| crystal | space group | method | ionization energy [eV] |
|---|---|---|---|
| ZrTaSiBO8(100) surface | I-4m2 | r2SCAN | 7.36 |